{"compound": "one-atom-thick Mo film lattice-matched to Ru(0001)", "method": "r²SCAN+rVV10", "remark": "the added element's arrangement is assumed", "d-band center of surface-layer Mo relative to the Fermi level [eV]": 0.00}
{"compound": "Mo(110) with 1/4 ML of substitutional Ru in the topmost layer", "method": "r²SCAN+rVV10", "remark": "the added element's arrangement is assumed", "d-band center of surface-layer Mo relative to the Fermi level [eV]": -0.28, "d-band center of surface-layer Ru relative to the Fermi level [eV]": -1.50}
{"compound": "W(110) with 1/4 ML of substitutional Mo in the topmost layer", "method": "r²SCAN+rVV10", "remark": "the added element's arrangement is assumed", "d-band center of surface-layer Mo relative to the Fermi level [eV]": -0.17, "d-band center of surface-layer W relative to the Fermi level [eV]": -0.02}